When SiH3OH(ads) → SiH2OH(ads) + H(ads) on the Mo(321) surface is calculated with rev-vdW-DF2 (remark: not checked against measurements), the reaction energy (each species adsorbed separately) is -1.01 eV.
When the reaction MeSH → CH3S* + H* (by C-H scission; MeSH = methanethiol) on clean Ru(0001) surface (1.01 nm² periodic slab model) is calculated with rev-vdW-DF2//r2SCAN+rVV10 (remark: not checked against measurements), the reaction energy (from the separated reactants to the adsorbed products, with the surface annealed) is -1.80 eV.